Calculations on BAs (F-43m) with Zn on 1.56% of the B sites (5.7×10²⁰ cm⁻³) (periodic array of neutral dopants, at the undoped r2SCAN lattice, no spin-orbit coupling) with r2SCAN (remark: not checked against measurements) yield an Ev(doped) − Ev(undoped) for the lowest sublevel of the split edge of -0.603 eV, a spectral weight of the lowest sublevel of the split valence band edge of 15 %, a shift of the second-lowest VBM sublevel (doped − undoped) of 0.168 eV and a weight of the second-lowest split VBM level in the spectral function of 83 %. With HSE06 on r²SCAN geometries, we obtain for 4H-SiC:Be (P63mc, [Be] = 3.0×10²¹ cm⁻³, 6.25% of Si sites) (r2SCAN cell dimensions of the dopant-free crystal, periodic neutral dopants, h site 4-fold coordinated by C, local point group 3m, spin-orbit effects excluded) (remark: not checked against measurements; another form is close in energy, and other methods may prefer it; its carriers are neither clearly free nor bound; the valence band edge is ill-defined) an Ev(doped) − Ev(undoped) for the lowest sublevel of the split edge of -0.229 eV, a spectral weight of the lowest sublevel of the split valence band edge of 47 %, a shift of the second-lowest VBM sublevel (doped − undoped) of 0.869 eV and a weight of the second-lowest split VBM level in the spectral function of 50 %. With TASK on r²SCAN geometries, we obtain for ZnO in the P63mc structure containing 5.9×10²⁰ boron impurities per cubic centimeter on 1.39% of the zinc lattice positions (neutral dopants on a regular lattice, r2SCAN cell of the dopant-free crystal, SOC off) (remark: not checked against measurements) an Ev(doped) − Ev(undoped) for the lowest sublevel of the split edge of -0.301 eV, a spectral weight of the lowest sublevel of the split valence band edge of 12 %, a shift of the second-lowest VBM sublevel (doped − undoped) of 0.010 eV and a weight of the second-lowest split VBM level in the spectral function of 80 %. Calculations on Ce_Zn-doped Zn2SnO4 (P4122) at 12.5% site fraction, 3.1×10²¹ Ce/cm³ (periodic supercell, dopant charge state q = 0, site next to 4 O, undoped r2SCAN cell parameters, SOC not included) with r2SCAN (remark: not checked against measurements) yield a doping-induced valence-band-edge shift ΔEv for the lowest split component (majority spin) of -0.370 eV, a spectral weight of the lowest level of the split valence band edge (majority spin) of 8 %, a doping-induced energy shift of the second-lowest VBM sublevel, majority spin of -0.283 eV, a spectral weight of the 2nd-lowest sublevel of the split VB edge for majority spin of 18 %, a dopant-induced energy shift of the third-lowest component of the split VBM, majority-spin channel of -0.211 eV and a spectral weight of level 3 (third-lowest in energy) of the split valence band edge, majority spin of 7 %.